Computed values

- AlHCl2 adsorbed on Al/Co-terminated CoAl(110): rev-vdW-DF2 shortest bond from adsorbate Al to surface Co 2.43 Å, shortest bond from adsorbate Al to surface Al 2.77 Å, shortest bond from adsorbate Cl to surface Al 2.74 Å, shortest bond from adsorbate H to surface Co 1.53 Å, longest Al-Cl bond length within the adsorbate 2.21 Å, Al-H bond length within the adsorbate 1.98 Å